formula; space group; system; method; result
As1 Cl3; R-3, #148; -; HSE06+D3; lowest ω_opt(Γ) (< 0 if imaginary) 29.27 1/cm
Ag2Co5Cu; Cmmm; -; LDA; lowest ω_opt(Γ) (< 0 if imaginary) 38.07 1/cm
S1 Te1 Y2; R3m, #160; -; PET-MAD-S 1.6 (machine-learned potential); lowest ω_opt(Γ) (< 0 if imaginary) 121.5 1/cm
C3 P1 V6; R3, #146; -; GFN1-xTB (tight binding); lowest ω_opt(Γ) (< 0 if imaginary) 118.6 1/cm
O4 Pb1 W1; I4_1/amd, #141; -; vdW-DF2; lowest ω_opt(Γ) (< 0 if imaginary) 41.81 1/cm
Ag1 Cu1 Pd8; P4/m, #83; -; EAM (force field); lowest ω_opt(Γ) (< 0 if imaginary) 98.41 1/cm
Hf1 Mg2 O6 Sb1; R3, #146; -; SevenNet-0 (machine-learned potential); lowest ω_opt(Γ) (< 0 if imaginary) 140.5 1/cm
Fe3 Ni1 Pd2; Imma, #74; -; PBEsol; lowest ω_opt(Γ) (< 0 if imaginary) 113.6 1/cm
monoclinic benzene (C6H6); P21/c; -; PET-OMAD-S+D3(BJ) (machine-learned potential); lowest ω_opt(Γ) (< 0 if imaginary) 49.27 1/cm
Hf1 N8 Si5; F-43m, #216; -; PBEsol; "lowest ω_opt(Γ) (< 0 if imaginary) 194.8 1/cm; average ε∞ 6.198; long-wavelength refractive index n∞ averaged over polarisation directions 2.490; refractive index difference ne − no 0.000"
Au4 Cu2 Y1; I4/mmm, #139; -; PET-OMAD-S (machine-learned potential); lowest ω_opt(Γ) (< 0 if imaginary) 40.87 1/cm
Ir4Zn3In3; P2/m; -; PET-MAD-S 1.6 (machine-learned potential); lowest ω_opt(Γ) (< 0 if imaginary) 52.32 1/cm
Cs2AgBiBr6; Fm-3m; at 3 GPa; PBEsol; "lowest ω_opt(Γ) (< 0 if imaginary) -28.56 1/cm; average ε∞ 5.944; long-wavelength refractive index n∞ averaged over polarisation directions 2.438; refractive index difference ne − no 0.000"
Nb8Mn; I4/mmm; -; PBEsol; lowest ω_opt(Γ) (< 0 if imaginary) 101.7 1/cm
Nb2 Pt1 W3; Cmmm, #65; -; SevenNet-l3i5 (machine-learned potential); lowest ω_opt(Γ) (< 0 if imaginary) 41.97 1/cm
Nb2MoPt; P4/mmm; -; PBEsol; lowest ω_opt(Γ) (< 0 if imaginary) 115.6 1/cm